## monoclinic PuNiSrO6 (C2/c)
r2SCAN+U results
rms displacement at 298 K (Pu, a): 0.066 Å
rms displacement at 298 K (Pu, b): 0.064 Å
rms displacement at 298 K (Pu, c): 0.078 Å
rms displacement at 298 K (O, a): 0.097 Å
rms displacement at 298 K (O, b): 0.094 Å
rms displacement at 298 K (O, c): 0.105 Å

## monoclinic Ag3P2O8 (P21/c)
hybrid DFT (HSE06) results
electronic permittivity: 5.53
refractive index: 2.35
birefringence: 0.556
reflectance below the gap: 0.163
electronic polarisability: 24.5 Å³ per formula unit

## orthorhombic VSnS3 (Pnma), absolute temperature 300 K
r2SCAN+rVV10 results
remark: metallic, and in good metals electrons carry most of the heat; the lattice part leaves out scattering by electrons, so may be too high
lattice thermal conductivity within one 100 nm grain (a): 0.57 W/(m K)
lattice thermal conductivity within one 100 nm grain (b): 1.8 W/(m K)
lattice thermal conductivity within one 100 nm grain (c): 0.39 W/(m K)

## KNaEuTaO5 (P4/nmm)
DFT (r2SCAN) results
rms displacement along one axis at 0 K (K): 0.068 Å
rms displacement along one axis at 0 K (Na): 0.058 Å
rms displacement along one axis at 0 K (Eu): 0.032 Å
rms displacement along one axis at 0 K (Ta): 0.029 Å
rms displacement along one axis at 0 K (O): 0.060 Å

## tetragonal KSb4F13 (I4/m), electrons
HSE06 + SOC results
Seebeck coefficient at 900 K (doping 1e+18 per cm³): -742 μV/K
Seebeck coefficient at 900 K (doping 1e+19 per cm³): -543 μV/K
Seebeck coefficient at 900 K (doping 1e+20 per cm³): -345 μV/K
Seebeck coefficient at 900 K (doping 1e+21 per cm³): -152 μV/K

## rhombohedral InCdAsS (R3m), electrons
HSE06 + SOC results
Seebeck coefficient at 600 K (doping 1e+18 per cm³): -273 μV/K
Seebeck coefficient at 600 K (doping 1e+19 per cm³): -112 μV/K

## V2SiO4 (Fd-3m), at 300 K
r2SCAN+U results
lattice thermal conductivity: 39 W/(m K)
isotopically pure lattice thermal conductivity: 40 W/(m K)
lattice thermal conductivity in 100 nm grains: 19 W/(m K)
lattice thermal diffusivity: 14 mm²/s
isochoric heat capacity: 2.84 MJ/(m³ K)
heat capacity weighted anharmonic linewidth percent of frequency: 0.64

## triclinic copper(II) triflate (P-1)
r2SCAN+rVV10 and HSE06 results
strongest infrared line: 1170 cm-1
strongest infrared line's intensity: 2102 km/mol
total infrared intensity: 7404 km/mol
highest polar longitudinal frequency: 1337 cm-1

## triclinic HgV2P4O14 (P-1)
r2SCAN+U and HSE06 results
highest polar longitudinal frequency: 1311 cm-1

## monoclinic SnCaI4 (C2/m)
r2SCAN+rVV10 results
vibrational free energy (50 K): 14 meV/atom
vibrational free energy (100 K): 4 meV/atom
vibrational free energy (200 K): -31 meV/atom
vibrational free energy (298 K): -78 meV/atom
vibrational free energy (600 K): -267 meV/atom
vibrational free energy (1000 K): -577 meV/atom

## SrGe2O5 (Cmce), at 600 K
DFT (r2SCAN) results
cubic forces at classical thermal displacements percent of harmonic: 19
four phonon percent of heat carrying phonons scattering: 24
tunnelling percent of conductivity: 36

## tetragonal Zr2La2O5Se2 (I4/mmm)
DFT (r2SCAN) results
volume: 18.8 Å³ per atom